First-principles data

When InSb3S6 in Cmc21, No. 36 is calculated with r2SCAN+rVV10 with independent particles and HSE06's gap, where absorption reaches 1 per μm, the photon energy at which the absorption coefficient reaches 1 μm⁻¹ is 2.05 eV. We ran r2SCAN, harmonic on zirconium mononitride in P63/mmc, No. 194 and found that its max. phonon freq. (r2SCAN) is 582 1/cm, its lowest cell-doubling phonon frequency (r2SCAN, negative if imaginary) is 70 1/cm and its r2SCAN upper-to-lower edge frequency ratio of the lowest phonon band gap (1 if no gap) is 1.468. When Mn3Pd7 in C2/m, No. 12 is calculated with r2SCAN, the atomic volume is 14.9 Å³ per atom. When BaSiN2 in Cmce, No. 64 is calculated with r2SCAN, the E_f is -1.37 eV/atom. When DyAlCO in P63mc, No. 186 is calculated with r2SCAN, the E_f is -1.86 eV/atom. When distrontium cerium oxide in Pbam, No. 55 is calculated with r2SCAN, the atomic volume is 16.3 Å³ per atom. We ran r2SCAN on Sc3As2Te in I4/mmm and found that its compression modulus is 83 GPa. Measurements on HfSiO4 (amorphous) find a band gap of 6.0 eV. When HfSiO4 in I41/amd is calculated with r2SCAN, the calculated lowest direct bandgap is 6.36 eV and the calculated energy gap including spin-orbit interaction is 5.99 eV. When a KYGeS4(0 0 1) slab in P21, No. 4 is calculated with r2SCAN, the valence band maximum below the vacuum level is 4.44 eV. We ran at 0 K, r2SCAN on ordered Mg0.2Zn0.8O in Cmc21, No. 36 and found that its largest component of the clamped Pockels tensor is 3.55 pm/V, its maximum clamped electro-optic figure of merit n³r is 27.8 pm/V and its max. n³r^S/ε (ε parallel to the field) is 3.16 pm/V. We ran isotropic Eliashberg theory in r2SCAN on Zr2TiN in Immm, No. 71 and found that its isotropic Eliashberg Tc (r2SCAN, SOC-corrected where applicable) is 0.2 K. When SiC4N4H10 in C2/c is calculated with MPB, on r2SCAN with the gap of HSE06, the smallest centre-to-centre separation of a waveguide pair at λ = 1550 nm is 3485 nm. We ran r2SCAN on BaLu2O4 in Pnma, No. 62 and found that its calculated lowest direct bandgap is 3.54 eV. Experimentally, Sb2Te3 (R-3m) has a formation enthalpy of -56.5 kJ/mol (rhombohedral, 298 K). When rhombohedral antimony tritelluride in R-3m, No. 166 is calculated with rev-vdW-DF2, the E_f is -0.12 eV/atom. We ran DD-r2SCANH with spin-orbit coupling on Mg2Ge3O8 in P4332, No. 212 and found that its minimum direct energy gap less the fundamental gap with the dielectric-dependent hybrid DD-r²SCANH is 0.05 eV. We ran HSE06+D3 on ScGeTe4 in P-1, No. 2 and found that its atomic volume is 29.5 Å³ per atom. When SrLaMnNbO6 in Pc is calculated with r2SCAN+U, the net spin moment is 0.00 Bohr magnetons per atom. We ran r2SCAN+rVV10 on La2UTc2 in C2/c and found that its E_f is -0.11 eV/atom. We ran r2SCAN on Sc6Sb5Te in P4/mmm, No. 123 and found that its E_f is -1.17 eV/atom. We ran r2SCAN on an Al2SiS(1 0 1) slab in I-42d, No. 122 and found that its surface formation energy is 0.92 J/m2. We ran r2SCAN+U on Mg3NiO4 in Pm-3m, No. 221 (remark: without scattering by spins) and found that its lattice thermal conductivity along the a axis at 300 K from the Boltzmann transport equation with r2SCAN+U is 38.11 W/(m·K), its κ_lat,b (300 K, BTE, r²SCAN+U) is 38.11 W/(m·K), its r²SCAN+U Boltzmann transport lattice thermal conductivity κ_lat along [001] at 300 K is 38.11 W/(m·K), its lattice thermal conductivity along the most conductive direction at 300 K (BTE, r2SCAN+U) is 38.11 W/(m·K) and its average lattice thermal conductivity of the isotopically pure crystal at 300 K (BTE, r2SCAN+U) is 40.18 W/(m·K). When Ca3SnN3 in R-3, No. 148 (temperature: 300) is calculated with Boltzmann equation in PBEsol, the mean κL at 300 K (BTE, PBEsol) is 4.07 W/(m·K), the lowest directional κL at 300 K from the PBEsol phonon Boltzmann transport equation is 3.34 W/(m·K), the lattice thermal conductivity anisotropy κ_max/κ_min at 300 K (PBEsol, BTE) is 1.33, the average fractional linewidth Γ/ω at T = 300 K from the phonon BTE with PBEsol force constants is 3.03 % and the κC/(κP + κC) at T = 300 K (PBEsol phonon BTE) is 9.08 %. When LaAu2Al3 in P6/mmm is calculated with r2SCAN, the minimum over directions of the r2SCAN phonon-limited resistivity ρ at 300 K is 10.61 μΩ·cm, the resistivity ratio of the least conductive to the most conductive direction at the r2SCAN level is 1.11, the phonon contribution to the resistivity at 77 K (Ziman formula, r2SCAN meta-GGA) is 1.98 μΩ·cm, the r2SCAN relative temperature coefficient of the electron-phonon resistivity, d(ln ρ)/dT, at 300 K is 0.361 % per K, the Drude relaxation time at 300 K (r2SCAN) is 14.1 fs and the r2SCAN plasma frequency is 5.51 eV. When Sc6O5 in C2/m is calculated with r2SCAN, the r2SCAN plasma frequency is 3.14 eV, the ρ(300 K) for 8 nm × 8 nm wire from r2SCAN is 92.0 μΩ·cm, the phonon-limited electrical resistivity at 77 K from the Ziman formula is 8.08 μΩ·cm, the Drude relaxation time at 300 K (r2SCAN) is 5.8 fs, the r2SCAN relative temperature coefficient of the electron-phonon resistivity, d(ln ρ)/dT, at 300 K is 0.406 % per K and the resistivity ratio of the least conductive to the most conductive direction at the r2SCAN level is 1.40. We ran r2SCAN on Sr2Zr7O16 in R-3, No. 148 and found that its net spin moment is 0.00 Bohr magnetons per atom. We ran r2SCAN on InGa2N3 in Cmc21, No. 36 and found that its crystal density is 6.48 g cm⁻³, its E_hull (compound itself excluded from the hull) is 12 meV/atom and its atomization energy per atom is 4.18 eV/atom. We ran r2SCAN on Pd2Cu5Ga in Pbam, No. 55 and found that its atomic volume is 12.7 Å³ per atom. As measured, RbF (Fm-3m) has a static permittivity of 6.5 (NaCl structure, 300 K, 500 Hz to 20 MHz). We ran r2SCAN0 on rock-salt RbF in Fm-3m and found that its static dielectric constant is 6.0. When Mg2CdS3 in Cmc21, No. 36 (temperature: 300) is calculated with Boltzmann equation in r2SCAN+rVV10, the orientation-averaged phonon thermal conductivity at 300 K from r²SCAN Boltzmann transport calculations is 8.27 W/(m·K), the lattice thermal conductivity along the least conductive direction at 300 K (BTE, r2SCAN) is 7.55 W/(m·K), the lattice thermal conductivity anisotropy ratio κ_max/κ_min at 300 K (BTE, r2SCAN) is 1.24, the r2SCAN BTE mode-averaged phonon linewidth normalized by frequency at 300 K is 1.12 % and the relative coherence contribution to the lattice thermal conductivity at 300 K (BTE, r2SCAN) is 1.83 %. When stishovite (silicon dioxide) is calculated with derived from AMSET without the carriers' screening of phonons (r2SCAN's bands fitted to HSE06's, with spin-orbit coupling), and from the phonons' Boltzmann equation (r2SCAN), the figure of merit zT at 900 K and optimal electron doping, with κl scaled from its 300 K value is 0.0069. When the (-111) surface of Tm4B3C4 in P-1 is calculated with r2SCAN, the surface formation energy is 1.31 J/m2. When LiPrAs in P4/nmm, No. 129 is calculated with r2SCAN, the atomic volume is 21.6 Å³ per atom.